Within DFT-PBEsol, PdP2 (C2/c, no. 15) is found to have a V/N of 16.4 A^3/atom.

Rh4Bi4Se3S (R3) (+0.8% uniaxial strain along [11-20]) was studied in DFT-PBEsol, where its frequency of the lowest Γ-point optical mode (negative values denote imaginary frequencies) equals 75.11 cm⁻¹.

Within DFT-PBEsol, ordered AgZn0.5Cd0.5 (I-4m2, no. 119) is found to have a frequency of the lowest Γ-point optical mode (negative values denote imaginary frequencies) of 72.34 cm⁻¹.

ScAgS2 (P3m1, no. 156) was studied in DFT-PBEsol, where its frequency of the lowest Γ-point optical mode (negative values denote imaginary frequencies) equals 60.81 cm⁻¹, its relative permittivity εr (electronic contribution, averaged over directions) equals 8.895 and its directionally averaged long-wavelength refractive index equals 2.982.